compound  system  theory  remark  result
reaction Ru(cyclo[CCHCHCHCH])(Cp)* → Ru(Cp)* + cyclo[CCHCHCHCH]* on Ru(0001)  -  harmonic transition-state theory on RPBE//rev-vdW-DF2  an adsorbate's ring lies on the surface, and has nearly left its metal  log10 of the forward rate constant in s⁻¹ (200 °C) 5.4; log10 of the forward rate constant in s⁻¹ (300 °C) 6.7; log10 of the forward rate constant in s⁻¹ (400 °C) 7.7
the reaction HCHO* → CH2* + O* on Ir(111) precovered with 3.1 acac per nm²  1.61 nm² cell, acac: acetylacetonate  harmonic transition-state theory on r2SCAN+rVV10//rev-vdW-DF2  the same calculation in rev-vdW-DF2 missed its lab check on clean surfaces' barriers; the layer rearranges into a higher form than its reference, and a lower one may exist; the layer has a lower arrangement that the search missed; the barrier may be too high, as the path starts above the reactants' lowest state; the search may have missed a lower arrangement of the layer  log10 of the forward rate constant in s⁻¹ (200 °C) -2.7; log10 of the forward rate constant in s⁻¹ (300 °C) 0.0; log10 of the forward rate constant in s⁻¹ (400 °C) 2.0
reaction Pt(MeCp)(CH2)(CH3)2* → Pt(MeCp)(CH3)2* + CH2* on Si-terminated PtSi(011) (axes b < a < c)  -  harmonic transition-state theory on optB88-vdW//rev-vdW-DF2  the same calculation in rev-vdW-DF2 missed its lab check on barriers  log10 of the forward rate constant in s⁻¹ (200 °C) 7.0; log10 of the forward rate constant in s⁻¹ (300 °C) 8.1; log10 of the forward rate constant in s⁻¹ (400 °C) 8.8; log10 of the backward rate constant in s⁻¹ (300 °C, per site at unit coverages) 6.3
reaction AlH3(N(CH3)3)* → AlH3* + N(CH3)3* on Al/Cu-terminated θ-CuAl2(101)  -  harmonic transition-state theory on r2SCAN+rVV10//rev-vdW-DF2  the same calculation in rev-vdW-DF2 missed its lab check on barriers; a bond is so stretched that an adsorbate may be little more than its pieces; the barrier may be far too high, as the path may not begin at the reactant's lowest pose; it probably has a faster way to split  log10 of the forward rate constant in s⁻¹ (200 °C) 5.4; log10 of the forward rate constant in s⁻¹ (300 °C) 6.9; log10 of the forward rate constant in s⁻¹ (400 °C) 7.9
the reaction Mo((CH3)3CN)2(N(CH3)2)2* → Mo((CH3)3CN)(N(CH3)2)2* + (CH3)3CN* on Mo(321) precovered with 5.4 Al per nm²  1.67 nm² cell  harmonic transition-state theory on rev-vdW-DF2  this method missed its lab check on clean surfaces' barriers; may be too fast, as any rise to the separated fragments isn't counted  log10 of the forward rate constant in s⁻¹ (200 °C) 12.9; log10 of the forward rate constant in s⁻¹ (300 °C) 13.1; log10 of the forward rate constant in s⁻¹ (400 °C) 13.1; log10 of the reaction probability per collision from the gas (300 °C) 0.0
RhCl(CO)2* dissociation to Rh(CO)2* + Cl* on CH3/Rh(211) with 7.5 CH3 species/nm²  supercell area of 1.07 nm²  harmonic transition-state theory on rev-vdW-DF2  this method missed its lab check on clean surfaces' barriers; the layer rearranges into a higher form than its reference, and a lower one may exist; the barrier may be too high, as the path starts above the reactants' lowest state; the saddle has no imaginary mode on a rigid slab; may be too fast, as any rise to the separated fragments isn't counted  log10 of the forward rate constant in s⁻¹ (200 °C) 9.1; log10 of the forward rate constant in s⁻¹ (300 °C) 9.7; log10 of the forward rate constant in s⁻¹ (400 °C) 10.1
AlH(CH3)2* → AlH(CH3)* + CH3* on Al-terminated RuAl(100) with 14.9 preadsorbed Al atoms/nm²  supercell area of 1.07 nm²  harmonic transition-state theory on optB88-vdW//rev-vdW-DF2  the same calculation in rev-vdW-DF2 missed its lab check on clean surfaces' barriers; the barrier may be too high, as the path starts above the reactants' lowest state; the layer is metastable; further bonds break past the saddle  log10 of the forward rate constant in s⁻¹ (200 °C) 6.1; log10 of the forward rate constant in s⁻¹ (300 °C) 7.1; log10 of the forward rate constant in s⁻¹ (400 °C) 7.8; log10 of the backward rate constant in s⁻¹ (300 °C, per site at unit coverages) 6.8; log10 of the reaction probability per collision from the gas (300 °C) 0.0
surface step I2* → 2 I* over mixed Ni/Si-terminated NiSi(111) carrying 13.0 O per nm²  supercell area of 1.16 nm²  harmonic transition-state theory on rev-vdW-DF2  this method missed its lab check on clean surfaces' barriers; the surface itself rearranges; the layer rearranges into a lower form than its reference; an adsorbed state may be short-lived; the layer has a lower arrangement that the search missed; counts from the reactant's rearranged layer; the top may be too high, as its layer is in a higher form than the reactant's; may include a further rebuilding of the surface; only an estimate, as no saddle converged  log10 of the forward rate constant in s⁻¹ (200 °C) 10.3; log10 of the forward rate constant in s⁻¹ (300 °C) 10.7; log10 of the forward rate constant in s⁻¹ (400 °C) 10.9
the reaction Al(iPr-amd)(C2H5)2* → Al(iPr-amd)(C2H5)* + C2H5* on Al-terminated Ni2Al3(10-11)  iPr-amd: N,N'-diisopropylacetamidinate  harmonic transition-state theory on rev-vdW-DF2  this method missed its lab check on barriers  log10 of the forward rate constant in s⁻¹ (200 °C) 3.2; log10 of the forward rate constant in s⁻¹ (300 °C) 4.9; log10 of the forward rate constant in s⁻¹ (400 °C) 6.1; log10 of the backward rate constant in s⁻¹ (300 °C, per site at unit coverages) -4.7; log10 of the reaction probability per collision from the gas (300 °C) -2.5
the reaction Al(iPr-amd)(CH3)2* → Al(iPr-amd)(CH3)* + CH3* on Al-terminated NiAl(100)  iPr-amd: N,N'-diisopropylacetamidinate  harmonic transition-state theory on optB88-vdW//rev-vdW-DF2  the same calculation in rev-vdW-DF2 missed its lab check on barriers  log10 of the forward rate constant in s⁻¹ (200 °C) 8.6; log10 of the forward rate constant in s⁻¹ (300 °C) 9.3; log10 of the forward rate constant in s⁻¹ (400 °C) 9.9; log10 of the backward rate constant in s⁻¹ (300 °C, per site at unit coverages) 0.3; log10 of the reaction probability per collision from the gas (300 °C) 0.0
dissociation of adsorbed TaF5 into adsorbed TaF4 and F on the Cl-covered, Si-terminated TaSi2(10-12) surface (7.9 Cl nm⁻²)  supercell area of 1.53 nm²  harmonic transition-state theory on r2SCAN+rVV10//rev-vdW-DF2  the same calculation in rev-vdW-DF2 missed its lab check on clean surfaces' barriers; the surface itself rearranges; the layer rearranges into a lower form than its reference; counts from the reactant's rearranged layer; the top may be too high, as its layer is in a higher form than the reactant's; may include a further rebuilding of the surface; may be too fast, as any rise to the separated fragments isn't counted  log10 of the forward rate constant in s⁻¹ (200 °C) -7.8; log10 of the forward rate constant in s⁻¹ (300 °C) -4.4; log10 of the forward rate constant in s⁻¹ (400 °C) -2.1
surface step HfNCl3* + H* → HfNCl2* + HCl* on the Hf/N-terminated (100) face of HfN  -  harmonic transition-state theory on r2SCAN+rVV10//rev-vdW-DF2  the same calculation in rev-vdW-DF2 missed its lab check on barriers; freeing the products takes more than this barrier; a much lower path may exist; the path's real top is probably higher; only an estimate, as no saddle converged; a reactant or product has no intact minimum  log10 of the forward rate constant in s⁻¹ (200 °C, per site at unit coverages) -20.2; log10 of the forward rate constant in s⁻¹ (300 °C, per site at unit coverages) -14.3; log10 of the forward rate constant in s⁻¹ (400 °C, per site at unit coverages) -10.2